Simulation summary

Crystal; Space group; System; Theory; Result
wurtzite ZnO with Li on 16.7% of the cation sites and Sc on 16.7% of the cation sites; -; stress-free, one quasi-random Zn32Li8Sc8O48 cell; r2SCAN+rVV10; "volumetric mass density 4.856 g cm⁻³; effective polar phonon wavenumber perpendicular to c 400 1/cm; effective polar phonon frequency along c 306 1/cm"
Ta; Im-3m; randomly placed P atoms on Ta sites, 6.0 per 100 lattice sites; DFT-PBEsol; "crystallographic density D_x 16.5 g cm⁻³; volumetric strain with respect to the ideal crystal with an equal number of sites (error bar of at least 0.5 percentage points) -1.6 %"